BaSrTi2O6 (I4mm, tetragonal)
functional: DFT-PBEsol
remark: doubtful: the cell and its end members may not have kept one structure
enthalpy of mixing ΔH_mix from the P4mm end members BaTiO3 and SrTiO3: 8.502 meV/atom